Calculations on Li2ThN2 in P-3m1 with r2SCAN yield a modulus of rigidity (G) of 65 GPa and a Young's modulus of 165 GPa.
Calculations on hexagonal lithium barium orthophosphate in P6$_3$ with r2SCAN yield a modulus of rigidity (G) of 36 GPa and a Young's modulus of 93 GPa.
With r2SCAN, we obtain for CaB4O7 in Pmn21 a modulus of rigidity (G) of 124 GPa and a Young's modulus of 289 GPa.
With r2SCAN, we obtain for chalcopyrite copper aluminium disulphide a modulus of rigidity (G) of 38 GPa and a Young's modulus of 100 GPa.
With r2SCAN, we obtain for diamond cubic Si in Fd-3m a modulus of rigidity (G) of 69 GPa and a Young's modulus of 166 GPa. In the lab, Si (Fd-3m) shows a shear modulus of 68.1 GPa (isotropic-solid value) and a Young's modulus of 165 GPa.
With r2SCAN, we obtain for orthorhombic AuAgPd in Imm2 a modulus of rigidity (G) of 40 GPa and a Young's modulus of 110 GPa.
With r2SCAN, we obtain for cubic caesium auride in Fm$\bar{3}$m a modulus of rigidity (G) of 4 GPa and a Young's modulus of 11 GPa.
With r2SCAN, we obtain for 3R-silver gallate a modulus of rigidity (G) of 48 GPa and a Young's modulus of 132 GPa.